First-principles data

DFT-r2SCAN predicts that the (010) surface plane of Bi4Sr8O17 (space group Cm) has a γ_surf of 0.84 J/m^2.
DFT-PBEsol gives the (110) surface plane of PtYSb (space group F-43m) a γ_surf of 1.31 J/m^2.
DFT-r2SCAN gives the (10-11) surface of La2PtSi3 (space group P6/mmm) a γ_surf of 1.37 J/m^2.
DFT-PBEsol predicts that the (111) surface plane of Zn2Ti3N (space group P4_132) has a γ_surf of 2.18 J/m^2.
DFT-r2SCAN predicts that the (11-22) surface plane of Fe2AcH6 (space group P6/mmm) has a γ_surf of 0.82 J/m^2.
r2SCAN+rVV10 gives the (230) surface plane of CdAg2SiS4 (space group Pmn2_1) (remark: perhaps lowered by a distortion) a γ_surf of 0.43 J/m^2.
r2SCAN+rVV10 predicts that the (10-10) surface plane of OsNa2O4 (space group P-62m) has a γ_surf of 0.61 J/m^2.
DFT-r2SCAN gives the (21-30) surface plane of NiZr5Sb3 (space group P6_3/mcm) (treated as non-magnetic) a γ_surf of 1.35 J/m^2.
DFT-r2SCAN predicts that the (10-10) surface plane of Ru3Co (space group P-6m2) has a γ_surf of 2.71 J/m^2.
DFT-r2SCAN gives the (110) surface plane of TiCa2O4 (space group I4/mmm) a γ_surf of 0.94 J/m^2.
DFT-r2SCAN gives the (100) surface plane of AlInCu2S4 (space group I-4) a γ_surf of 1.08 J/m^2.
DFT-r2SCAN predicts that the (101) surface plane of Ga4Eu (space group I4/mmm) has a γ_surf of 0.84 J/m^2.
DFT-r2SCAN gives the (110) surface of CuZn2InSe4 (space group I-42m) a γ_surf of 0.42 J/m^2.
DFT-r2SCAN gives the (01-1) surface of Li2BiS3 (space group P-1) a γ_surf of 0.23 J/m^2.
DFT-PBEsol gives the (111) surface plane of Mn3Nb3C (space group Fd-3m) a γ_surf of 2.86 J/m^2.
r2SCAN+rVV10 gives the (100) surface plane of HgSbAs (space group I2_12_12_1) (remark: perhaps lowered by a distortion) a γ_surf of 0.45 J/m^2.
DFT-r2SCAN predicts that the (130) surface plane of MoBi2O6 (space group Cmce) has a γ_surf of 0.49 J/m^2.
DFT-r2SCAN gives the (112) surface plane of AlMn3 (space group I4/mmm) a γ_surf of 1.68 J/m^2.
DFT-r2SCAN gives the (101) surface plane of AlHo3C3 (space group Pmma) a γ_surf of 1.37 J/m^2.
DFT-r2SCAN gives the (110) surface of Ti4VGe3 (space group I4/mcm) a γ_surf of 2.05 J/m^2.
DFT-r2SCAN gives the (010) surface plane of Ta2Ba2O7 (space group Cmcm) a γ_surf of 0.38 J/m^2.
DFT-r2SCAN gives the (110) surface plane of α-MoMnO4 (space group C2/m) a γ_surf of 0.26 J/m^2.
DFT-r2SCAN predicts that the (101) surface plane of PtFe8 (space group I4/mmm) has a γ_surf of 2.40 J/m^2.
DFT-r2SCAN predicts that the (100) surface plane of beta-ZnP2 has a γ_surf of 0.60 J/m^2.
DFT-r2SCAN predicts that the (11-20) surface plane of InRu3V2 (space group P-3m1) has a γ_surf of 2.03 J/m^2.
DFT-PBEsol predicts that the (001) surface plane of InPd4Si (space group Pnma) has a γ_surf of 1.40 J/m^2.
DFT-r2SCAN gives the (101) surface of TaGa3 (space group I4/mmm) a γ_surf of 1.35 J/m^2.
r2SCAN+rVV10 gives the (20-1) surface plane of Cu6I5Br (space group Cm) a γ_surf of 0.31 J/m^2.
r2SCAN+rVV10 gives the (10-14) surface plane of AcNaS2 (space group R-3m) a γ_surf of 0.54 J/m^2.
DFT-r2SCAN gives the (20-21) surface plane of RuV2N (space group P6_3/mmc) a γ_surf of 2.43 J/m^2.
DFT-r2SCAN gives the (211) surface plane of Pt2YSi (space group Pnma) a γ_surf of 1.42 J/m^2.
DFT-r2SCAN gives the (001) surface plane of Ag3BaF6 (space group Cmmm) a γ_surf of 0.29 J/m^2.